Computed values

SCAN+rVV10 gives a neutral Te-on-Mo antisite in WMoS3Te [R3m] (54-atom cell, from the pure elements) (remark: doubtful: it includes the strain energy of another functional's geometry) a defect formation enthalpy ΔH_f of 5.3 eV.
r2SCAN+SOC gives the V_Ag^{0} defect in tetragonal AgAl7Ca2 [P4mm] (pure-element reservoirs, 40-atom supercell) a defect formation enthalpy ΔH_f of 1.4 eV.
TM predicts that the N_i^{0} defect in trigonal HfN6Ta5 [P-3m1] (pure-element reservoirs, 48-atom supercell) (remark: doubtful: it includes the strain energy of another functional's geometry) has a defect formation enthalpy ΔH_f of 3.4 eV.
PBEsol gives the V_S^{0} defect (next to 1 Mg and 3 Zn) in trigonal MgS3Zn2 [P31m] (pure-element reservoirs, 36-atom supercell) a defect formation enthalpy ΔH_f of 3.9 eV.
PBEsol predicts that the Ge_Pt^{0} defect in cubic GeIrPt [F-43m] (pure-element reservoirs, 24-atom supercell) (remark: doubtful) has a defect formation enthalpy ΔH_f of 1.6 eV.
PBEsol predicts that the V_Rh^{0} defect in tetragonal BaCaGe2Rh2 [P4mm] (pure-element reservoirs, 24-atom supercell) has a defect formation enthalpy ΔH_f of 2.1 eV.
r2SCAN gives a neutral Sb-on-Ga antisite in GaAl5As3Sb3 [Pm] (48-atom cell, from the pure elements) a defect formation enthalpy ΔH_f of 2.1 eV.
PBEsol gives the Zn_Ca^{0} defect in orthorhombic BaCaSb2Zn [Cmc2_1] (pure-element reservoirs, 30-atom supercell) a defect formation enthalpy ΔH_f of 2.6 eV.
MACE-MPA-0 (machine-learned potential) predicts that the Mn_Mg^{0} defect (next to 12 Mg) in hexagonal BiMg14Mn [P-6m2] (pure-element reservoirs, 32-atom supercell) has a defect formation enthalpy ΔH_f of 0.6 eV.
MACE-MPA-0 (machine-learned potential) predicts that the V_Te^{0} defect (next to 3 Ga) in tetragonal CuGa5Te8 [P-42m] (pure-element reservoirs, 28-atom supercell) has a defect formation enthalpy ΔH_f of 2.1 eV.
PET-MAD-S 1.6 (machine-learned potential) gives the Pd_Mg^{0} defect in tetragonal HfMg2Pd9 [P4/mmm] (pure-element reservoirs, 48-atom supercell) a defect formation enthalpy ΔH_f of 1.8 eV.
r2SCAN+SOC predicts that the V_Ba^{0} defect in orthorhombic BaGa2Se2Te2 [Cccm] (pure-element reservoirs, 42-atom supercell) (remark: doubtful: it includes the strain energy of another functional's geometry) has a defect formation enthalpy ΔH_f of 6.7 eV.
PBEsol gives a neutral Pt-on-Ni antisite (site 3 of 3) in MoPt6Ni5 [Cmmm] (36-atom cell, from the pure elements) a defect formation enthalpy ΔH_f of 0.2 eV.
SevenNet-0 (machine-learned potential) predicts that the Ni_i^{0} defect in rhombohedral AuNi2Sn4 [R-3m] (pure-element reservoirs, 28-atom supercell) has a defect formation enthalpy ΔH_f of 0.0 eV.
HSE06 gives a neutral La vacancy in La2AuGa7 [P-4m2] (30-atom cell, from the pure elements) (remark: doubtful: it includes the strain energy of another functional's geometry) a defect formation enthalpy ΔH_f of 3.8 eV.
PET-OMAD-S (machine-learned potential) predicts that the V_Pd^{0} defect in tetragonal Au4Pd2Sr [I4/mmm] (pure-element reservoirs, 28-atom supercell) has a defect formation enthalpy ΔH_f of 1.4 eV.
PET-OMAD-S (machine-learned potential) gives a neutral Si vacancy in Ba2CuGeSi2 [Fmmm] (24-atom cell, from the pure elements) a defect formation enthalpy ΔH_f of 1.9 eV.
AM05 gives the V_Rb^{0} defect in hexagonal BiRbSn [P6_3mc] (pure-element reservoirs, 24-atom supercell) (remark: doubtful: it includes the strain energy of another functional's geometry) a defect formation enthalpy ΔH_f of 1.4 eV.
PBEsol gives the V_Cr^{0} defect in cubic Al7Cr [Fm-3m] (32-atom supercell, Al-rich conditions) a defect formation enthalpy ΔH_f of 0.2 eV.
r2SCAN+rVV10 predicts that the v_Pd^{0} defect (site 4 of 5) in tetragonal Pd14ScV [P4/mmm] (pure-element reservoirs, 32-atom supercell) (remark: doubtful: it includes the strain energy of another functional's geometry) has a defect formation enthalpy ΔH_f of 1.6 eV.
r2SCAN predicts that the W_Mo^{0} defect in orthorhombic Mo2TaW5 [Pbam] (pure-element reservoirs, 32-atom supercell) has a defect formation enthalpy ΔH_f of 0.1 eV.
PBEsol predicts that the V_Cd^{0} defect (site 5 of 7) in triclinic Cd7S2Se6Sn [P1] (pure-element reservoirs, 32-atom supercell) has a defect formation enthalpy ΔH_f of 1.3 eV.
PBEsol predicts that the V_C^{0} defect in tetragonal C4CoCsO4 [I-4] (pure-element reservoirs, 40-atom supercell) has a defect formation enthalpy ΔH_f of 1.8 eV.
LDA gives the B_i^{0} defect in monoclinic Al2B3InN6 [Cm] (pure-element reservoirs, 36-atom supercell) (remark: doubtful: it includes the strain energy of another functional's geometry) a defect formation enthalpy ΔH_f of 1.4 eV.
PET-MAD-S 1.6 (machine-learned potential) gives the V_Sb^{0} defect in orthorhombic Ba5Ga2Sb [Fmmm] (pure-element reservoirs, 32-atom supercell) (remark: doubtful: it relaxed to a cell whose proportions differ from the given one's by over 8%) a defect formation enthalpy ΔH_f of 3.9 eV.
r2SCAN+D3(BJ)+SOC gives the In_i^{0} defect in tetragonal In3Mg12Pt [P4/mmm] (pure-element reservoirs, 32-atom supercell) (remark: doubtful: it includes the strain energy of another functional's geometry) a defect formation enthalpy ΔH_f of 1.0 eV.
PET-OMat-S (machine-learned potential) predicts that the V_Sb^{0} defect (site 2 of 2) in triclinic ordered InAs0.5Sb0.5 [P1] (pure-element reservoirs, 32-atom supercell) has a defect formation enthalpy ΔH_f of 1.8 eV.
PBEsol gives the H_i^{0} defect in cubic AgBiSr2 [Fm-3m] (pure-element reservoirs, 32-atom supercell) a defect formation enthalpy ΔH_f of 0.4 eV.
PET-OMat-S (machine-learned potential) gives a neutral Se-on-Pb antisite (next to 5 S and 1 Se) in Pb2SSe [P4/nmm] (32-atom cell, from the pure elements) a defect formation enthalpy ΔH_f of 2.6 eV.
PBEsol predicts that the V_Sn^{0} defect in tetragonal MnSnTe4Tl2 [I-42m] (pure-element reservoirs, 32-atom supercell) (remark: not the ground state) has a defect formation enthalpy ΔH_f of 2.0 eV.
BLYP+D3(BJ) predicts that the V_Se^{0} defect (site 1 of 3) in orthorhombic Ag2Se3Sn [Fdd2] (pure-element reservoirs, 24-atom supercell) (remark: doubtful: it includes the strain energy of another functional's geometry) has a defect formation enthalpy ΔH_f of 1.6 eV.
r2SCAN predicts that the V_O^{0} defect (site 2 of 3) in tetragonal Ba3O7Rh2 [I4/mmm] (pure-element reservoirs, 24-atom supercell) has a defect formation enthalpy ΔH_f of 3.1 eV.